Compound & Case & Functional & Remark & Apparent activation energy relative to the separated reactants [eV] \\
\hline
amorphous SiO2 surface bearing 4.1 OH groups per nm² & reaction O-H* + Ru(acac)3 → O-Ru(acac)2* + Hacac (Ru(acac)3 = tris(acetylacetonato)ruthenium) at a full inhibitor layer of (dimethylamino)trimethylsilane (bound by SiMe3(NMe2) + H* → SiC3H9* + C2H7N; 2.8 per nm²), simulation cell cross-section 1.45 nm² & HSE06-D3(BJ)//r2SCAN+rVV10 & not checked against measurements; from a constrained structure, not a true saddle; one patch of a glass that a learned potential made; the slab has a lower form & 3.08 \\